compound & symmetry & method & mean density of states in a window of roughly ±0.2 eV centred on E$_{F}$ [states/eV per atom] \\
\hline
TaZn2 & Fd-3m & WC & 0.379 \\